DFT results

K₂AuAl₃Te₆ (C2/c, no. 15) / DFT (r2SCAN) / BTE-calculated LTC along the a axis at 300 K using r2SCAN: 0.42 W/(m·K) / BTE-calculated b-direction phonon thermal conductivity κ_ph at 300 K in r2SCAN: 0.47 W/(m·K) / c-axis lattice thermal conductivity at 300 K from the Boltzmann transport equation with r2SCAN: 0.24 W/(m·K) / Λ at κ_cum/κ_L = 0.5 (r2SCAN phonon BTE, 300 K): 20.7 nm / κ_L (avg., isotopically pure, 300 K, r2SCAN-BTE): 0.38 W/(m·K) / four-phonon contribution to the total scattering rate of heat-carrying phonons at 300 K (BTE, r2SCAN): 18.7 %
CsBiO3 (P63/mmc) / hybrid DFT (HSE06) / theoretical minimum vertical gap between the valence and conduction bands: 2.82 eV
CaAg₄Au (F4̄3m, no. 216) / DFT (r2SCAN) / net magnetic moment μ: 0.00 μB per atom
CsRbIr2Ta2O12 (Imm2), (101) surface / DFT (r2SCAN) (remark: may be polar) / surface energy: 0.90 J/m²
palladium dioxide (P3̄m1, no. 164), temperature: 300, bands: hse06, carriers: holes, doping: 20 / r2SCAN's bands fitted to HSE06's (without spin-orbit coupling) / E_g (HSE06) of the input bands: 2.41 eV
HfSb (P213) / DFT (r2SCAN) / bulk modulus K: 117 GPa
LiCrSb₄O₈ (P4̄b2, no. 117) / DFT (r2SCAN) / D_calc: 5.38 g/cm^3 / E_hull (compound itself excluded from the hull): -2 meV per atom / cohesive energy of the solid: 4.41 eV per atom
ScNiGa₂ (Cmcm, no. 63) / DFT (r2SCAN) / D_calc: 6.60 g/cm^3 / E_hull (compound itself excluded from the hull): -44 meV per atom / cohesive energy of the solid: 4.28 eV per atom / DOS(E_F): 0.36 per eV per atom
HgTiS₂ (P6₃/mmc, no. 194), (0001) face / DFT (r2SCAN) / surface energy: 0.09 J/m²
germanium telluride (P6₃mc, no. 186), gap: HSE06, wavelength: 589, thickness: 500 / r2SCAN with independent particles and HSE06's gap / spread of the absorption onset energy E_onset between polarisations: 0.68 eV / α at λ = 589 nm: 1.55 per μm / theoretical maximum solar cell efficiency for a film 500 nm thick: 12.4 % / independent-particle electronic dielectric constant: 8.29 [experiment: GeTe (R3m): electronic permittivity 37 (crystalline, degenerate p-type)]
BaSrSi (Pnma, no. 62) / DFT (r2SCAN) / ε_∞ (r2SCAN): 15.77
CaAlNbO5 (Cc) / DFT (r2SCAN) / theoretical bandgap energy: 3.81 eV